Simulation summary

OH-terminated α-Al₂O₃(0001) with terminal and bridging OH densities of 5.1 and 5.1 nm⁻², respectively, O atom (bonded to C, and to Al of the surface) of intact adsorbed acetylacetone (enol), surface coverage 0.73 nm⁻²; HSE06 ΔSCF on r2SCAN+rVV10 geometries (remark: a bond of the surface opens); core-level O 1s binding energy (from the vacuum level of the adsorbate-free surface, calibrated to one measured line): 538.48 eV; core-level O 1s binding-energy shift (relative to the substrate's own line): 1.99 eV
a-InGaZnO₄ (6.9 OH/nm²), surface O atom (bonded to Ga and In, and to Sn of the adsorbate; 0.4 Å below the adsorbate-free surface's top heavy atom) beside the adsorbed product of the step O-SnMe(NMe2)2* + H2O → O-SnMe(NMe2)(OH)* + HNMe2 (earlier: SnMe(NMe2)3 binds at O-H and loses NMe2 as HNMe2), surface coverage 0.86 nm⁻²; HSE06 ΔSCF on r2SCAN+rVV10 geometries (remark: its lab check passed, but had no case like this; one small patch, and a learned potential made the glass; the surface is metastable, as it has a lower form; the product may have lower forms); core-level O 1s binding energy (from the vacuum level of the adsorbate-free surface, calibrated to one measured line): 535.06 eV; core-level O 1s binding-energy shift (relative to the substrate's own line): 0.52 eV
La₂O₃(0001) (hexagonal, hydroxylated, 10.0 OH/nm²), surface O atom (bonded to H and 2 La, and to Ti of the adsorbate; level with the adsorbate-free surface's top heavy atom; one of 2 alike) beside the adsorbed product of the step O-H* + TiCl4 → O-TiCl3* + HCl, surface coverage 0.83 nm⁻²; HSE06 ΔSCF on r2SCAN+rVV10 geometries (remark: its lab check passed, but had no case like this; one of several forms of this termination; the surface is metastable, as it has a lower form; the product may have lower forms; a little less sure, as it converged slowly); core-level O 1s binding energy (from the vacuum level of the adsorbate-free surface, calibrated to one measured line): 534.73 eV
β-Si₃N₄(101̄0) (4.5 NH₂/nm², 4.5 NH/nm²), O atom (in O2; bonded to O; accepting an H bond from N) of reacted O3 (split into H2NO (with NH2 from the slab, with no bond to the surface) and O2 (on Si)), surface coverage 0.76 nm⁻²; PBEsol ΔSCF on r2SCAN+rVV10 geometries (remark: its lab check passed, but had no case like this; other products may be lower; less sure, as electrons probably drifted into a level that the hole pulls down); core-level O 1s binding energy (from the vacuum level of the adsorbate-free surface, calibrated to one measured line): 536.47 eV
fluorinated wurtzite ZnO(10-10), with 11.9 F per nm², surface O atom (bonded to 2 Zn, and to Ta of the adsorbate; 1.4 Å below the adsorbate-free surface's top heavy atom) beside reacted TaCl5 (split into Cl4Ta (on F, O and Zn) and Cl (on Zn)), coverage 0.75 per nm²; HSE06 ΔSCF on r2SCAN+rVV10 geometries (remark: its lab check passed, but had no case like this; the surface is metastable, as it has a lower form; other products may be lower); core-level O 1s binding energy (from the vacuum level of the adsorbate-free surface, calibrated to one measured line): 538.42 eV; core-level O 1s binding-energy shift (relative to the substrate's own line): 1.18 eV
clean Co(0001), O atom (bonded to H and S) of intact adsorbed MeSO3H, surface coverage 1.19 nm⁻²; PBEsol ΔSCF on r2SCAN+rVV10 geometries (remark: its lab check passed, but had no case like this; at best metastable, as a reacted form is lower); core-level O 1s binding energy (from the Fermi level, calibrated to one measured line): 533.06 eV
Si₀.₅Ge₀.₅(100) with OH and H coadsorbed at the Si and Ge sites, respectively, of every dimer, on alternate sides of the row, surface O atom (bonded to H and Si, and to Hf of the adsorbate; level with the adsorbate-free surface's top heavy atom) beside intact adsorbed HfCl4, surface coverage 0.82 nm⁻²; HSE06 ΔSCF on r2SCAN+rVV10 geometries (remark: its lab check passed, but had no case like this; one random arrangement of the alloy); core-level O 1s binding energy (from the vacuum level of the adsorbate-free surface, calibrated to one measured line): 537.62 eV
hydroxylated m-ZrO₂(1̄11) at a bridging OH coverage of 4.5 nm⁻², surface O atom (bonded to 3 Zr, and to Si of the adsorbate; 0.6 Å below the adsorbate-free surface's top heavy atom) beside intact adsorbed Si2Cl6, surface coverage 0.75 nm⁻²; r2SCAN ΔSCF on r2SCAN+rVV10 geometries (remark: its lab check passed, but had no case like this; partly dissociated, with a bond stretched by over 18%; a bond of the surface opens); core-level O 1s binding energy (from the vacuum level of the adsorbate-free surface, calibrated to one measured line): 535.54 eV; core-level O 1s binding-energy shift (relative to the substrate's own line): 0.88 eV; initial-state part of the O 1s shift (relative to the substrate's own line): 0.55 eV; final-state (screening) part of the O 1s shift (relative to the substrate's own line): 0.33 eV
α-cristobalite SiO2(101) with 4.9 single silanols per nm², O atom (in C4H13N2O3Si; bonded to 2 O) of the adsorbed product of the step O-SiH(NMe2)2* + O3 → O-Si(NMe2)2(OOOH)* (earlier: SiH(NMe2)3 binds at O-H and loses NMe2 as HNMe2), coverage 0.61 per nm²; PBEsol ΔSCF on r2SCAN+rVV10 geometries (remark: its lab check passed, but had no case like this; the product may have lower forms; less sure, as electrons probably drifted into a level that the hole pulls down); core-level O 1s binding energy (from the vacuum level of the adsorbate-free surface, calibrated to one measured line): 540.61 eV; core-level O 1s binding-energy shift (relative to the substrate's own line): 2.67 eV
hydroxylated anatase TiO2(001), with 4.7 terminal OH per nm², surface O atom (bonded to Ti, and to Zr of the adsorbate; 0.5 Å below the adsorbate-free surface's top heavy atom) beside the adsorbed product of the step O-H* + ZrCl4 → O-ZrCl3* + HCl, coverage 0.78 per nm²; r2SCAN ΔSCF on r2SCAN+rVV10 geometries (remark: its lab check passed, but had no case like this; the real surface's full reconstruction is left out; the product may have lower forms); core-level O 1s binding energy (from the vacuum level of the adsorbate-free surface, calibrated to one measured line): 535.76 eV; core-level O 1s binding-energy shift (relative to the substrate's own line): 0.11 eV; initial-state part of the O 1s shift (relative to the substrate's own line): -0.23 eV; final-state (screening) part of the O 1s shift (relative to the substrate's own line): 0.34 eV
hydrogen-terminated silicon (110) with one hydrogen atom on each outermost silicon atom, O atom (bonded to Ru; one of 2 alike) of intact adsorbed RuO4, surface coverage 0.80 nm⁻²; r2SCAN ΔSCF on r2SCAN+rVV10 geometries (remark: its lab check passed, but had no case like this; at best metastable, as a reacted form is lower; a bond of the surface opens; less sure, as electrons probably drifted into a level that the hole pulls down); core-level O 1s binding energy (from the vacuum level of the adsorbate-free surface, calibrated to one measured line): 535.08 eV
hydroxyl-terminated monoclinic HfO₂ (1̄11) (terminal OH: 2.3 nm⁻², bridging OH: 2.3 nm⁻², H₂O: 2.3 nm⁻²), surface O atom (bonded to H and Hf, and to Zn of the adsorbate; level with the adsorbate-free surface's top heavy atom) beside the adsorbed product of the step O-H* + ZnEt2 → O-ZnEt* + C2H6, surface coverage 0.76 nm⁻²; r2SCAN ΔSCF on r2SCAN+rVV10 geometries (remark: its lab check passed, but had no case like this; the product may have lower forms); core-level O 1s binding energy (from the vacuum level of the adsorbate-free surface, calibrated to one measured line): 536.00 eV; core-level O 1s binding-energy shift (relative to the substrate's own line): 1.26 eV; initial-state part of the O 1s shift (relative to the substrate's own line): 0.15 eV; final-state (screening) part of the O 1s shift (relative to the substrate's own line): 1.11 eV